Simulation summary

Within PBEsol+DMFT, Ti2CdAu [P4mm] (1 + 1 superlattice) is found to have a theoretical Eg of 0.00 eV.

Ba6SnGeO2 [P4/mmm] (1 + 1 superlattice) was studied in r²SCANh, where its theoretical Eg equals 0.00 eV.

Within HSE06 hybrid DFT, SnGeS4 [P2221] ((2+2) SL) is found to have a theoretical Eg of 3.43 eV.

Within HSE12s, B1 ZnS is found to have a theoretical Eg of 0.88 eV. Measurements on ZnS (phase not stated) find a band gap of 3.68 eV (300 K, direct).

Within HSE06 hybrid DFT, MgCdZn2Se4 [Pmm2] is found to have a theoretical Eg of 2.28 eV.

HfTiFe3As2 [R3m] ((1+1) SL) was studied in vdW-DF2, where its theoretical Eg equals 0.66 eV.

Within HSE06 hybrid DFT, TiAg [Pmma] is found to have a theoretical Eg of 0.00 eV.

Within HSE06 hybrid DFT, ScCu2 [Imma] is found to have a theoretical Eg of 0.00 eV.

CsCl-type HfRu was studied in HSE06 hybrid DFT, where its theoretical Eg equals 0.00 eV.

Within WC, Mg4ZnHgAs4 [P3m1] ((1+1) SL) (remark: doubtful: the gap is so narrow that the bands may be crossed or inverted) is found to have a theoretical Eg of 0.05 eV.

Within r²SCAN+D3(BJ), a two-dimensional crystal of WSTe (180°-twisted bilayer, S-on-W stacking) (remark: doubtful: the gap is so narrow that the bands may be crossed or inverted) is found to have a theoretical Eg of 0.04 eV.

Within HSE03, MgHfZr [P2/m] ((1+1) SL) is found to have a theoretical Eg of 0.00 eV.

Within N12-SX, HfSeTe [P-3m1] is found to have a theoretical Eg of 0.25 eV.

tetragonal perovskite KNbO3 was studied in DD-RSH-CAM, where its theoretical Eg equals 3.83 eV.

Within WC, ZrTaSiGe3 [Pmm2] (2 + 2 superlattice) is found to have a theoretical Eg of 0.00 eV.

HfZrSiGeSe8 [I-4] (1 + 1 superlattice) was studied in r2SCAN meta-GGA, where its theoretical Eg equals 0.00 eV.